Computed values

Task: estimate the DFT (PBEsol) result for a (010)-oriented surface of AuCa$_2$Ge$_2$ [C2/m, #12] (film 6.6 angstroms in thickness).
Answer: work function 3.70 eV

Task: estimate the rev-vdW-DF2 result for a (10$\bar{1}$0)-oriented surface of Pt$_3$HfMg$_2$ [P$\bar{3}$m1, #164] (film 3.9 angstroms in thickness).
Answer: work function 3.87 eV

Task: estimate the r2SCAN meta-GGA result for a (11$\bar{2}$0)-oriented surface of InTi$_2$N [R$\bar{3}$m, #166] (film 4.6 angstroms in thickness).
Answer: work function 3.77 eV

Task: estimate the DFT (PBEsol) result for the (11-20) surface of TiRhZn [P-3m1] (6.5 Å film).
Answer: work function 4.36 eV

Task: estimate the HSE06 hybrid DFT result for a (100)-oriented film of InAg$_5$Sr (~7 Å thick, outermost Ag replaced by Au).
Answer: work function 4.19 eV

Task: estimate the r2SCAN+D3(BJ) result for a (10$\bar{1}$0)-oriented surface of ZnAu$_4$LaMg$_2$ [R$\bar{3}$m, #166] (film 6.5 angstroms in thickness).
Answer: work function 3.48 eV

Task: estimate the DFT-LDA result for a (010)-oriented film of dichromium boride (~7 Å thick).
Answer: work function 4.31 eV

Task: estimate the DFT (PBEsol) result for a (11$\bar{2}$0)-oriented surface of AgPdZr [P6$_3$/mmc, #194] (film 7.1 angstroms in thickness).
Answer: work function 4.02 eV

Q: What does TM give for the (110) surface of PtZnIn [F-43m] (6.5 Å film)?
A: The work function is 4.28 eV.

Task: estimate the HSE06 hybrid DFT result for the (11-20) surface of Nb3WCN3 [P3m1] (4.4 Å film).
Answer: work function 3.97 eV

Q: What does r2SCAN meta-GGA give for the (101) surface of Ta5W4Cu [P4/mmm] (12.6 Å film)?
A: The work function is 3.93 eV.

Task: estimate the HISS+SOC result for a (100)-oriented film of In$_3$Au (~10 Å thick, outermost In replaced by Ag) (remark: doubtful: the cells may differ in a second way, such as a distortion that only some of them made, so their differences needn't come from the stated change).
Answer: work function 4.46 eV